Task: estimate the rev-vdW-DF2 result for La3Pt3InGa2 (Amm2) (remark: doubtful: it includes the strain energy of another functional's geometry).
Answer: excess enthalpy over a mechanical mixture of P-62m LaPtIn and P-62m LaPtGa 3.111 meV atom⁻¹